Computed values

formula, space group, theory, enthalpy of formation [eV/atom]
Na2Li2Ba, I4/mmm, DFT-PBE, 0.04
cubic CoLuSb, "F-43m, no. 216", DFT-r2SCAN, -0.57